Calculated properties

Calculations on the (100) surface of TiNbSi2 [Immm] (5.4 Å film) with PW91 yield a vacuum work function of 3.84 eV. With LDA, we obtain for the (010) Ni3In2Sb2 surface [Cm, #8] (4.1 Å thick layer) a vacuum work function of 4.49 eV. Calculations on the (110) MnFe surface [P4/mmm, #123] (5.1 Å thick layer) with PBE (remark: doubtful) yield a vacuum work function of 4.03 eV. With r2SCAN, we obtain for the (0001) surface of NaMo3Se3 [P63/m] (11.2 Å film) a vacuum work function of 4.57 eV. With PBE, we obtain for neutral antisite Ga on the Se sublattice in a sheet of ordered GaSe0.5S0.5 (36-atom simulation cell) (remark: doubtful) a vacuum work function of 5.11 eV. Calculations on the (001) rock-salt zirconium(III) nitride surface (9.2 Å thick layer) with optB88-vdW yield a vacuum work function of 2.50 eV. Experimentally, ZrN (Fm-3m) has a work function of 3.9 eV. Calculations on a (001)-oriented slab of aluminium arsenide (thickness ≈ 8 Å, In substituted for the outermost Al) with optB88-vdW yield a vacuum work function of 4.49 eV. With LDA, we obtain for the (0001) delta-Ni2Al3 surface (4.9 Å thick layer) a vacuum work function of 4.45 eV. With revPBE, we obtain for a (10-10)-oriented slab of tantalum(III) nitride (around 7 Å in thickness) a vacuum work function of 4.20 eV. Calculations on the (010) CuAl3 surface [C2/m, #12] (4.2 Å thick layer) with PBE yield a vacuum work function of 4.37 eV. Calculations on an I substitutional on Te (next to 1 Hf and 2 Zr) in a sheet of HfZrNbTe6 (on 1 of 18 sublattice sites) with r2SCAN (remark: doubtful) yield a vacuum work function of 4.58 eV. Calculations on the (111) surface of Co [Fm-3m] (12.0 Å film) with PBEsol yield a vacuum work function of 5.16 eV. As measured, Co (fcc, Fm-3m) has a work function of 5 eV.